First-principles data

compound	case	functional	mean length of the stretching bonds [Å]
α-cristobalite SiO2(101) with 4.9 single silanols per nm²	band of the O-H stretch of weakly hydrogen-bonded OH bonded to Si (the higher in wavenumber of 2 such; 3 modes per cell) at the reacting site before the step O-H* + MoCl5 → O-MoCl4* + HCl, 1.6 nm² cell	rev-vdW-DF2	0.976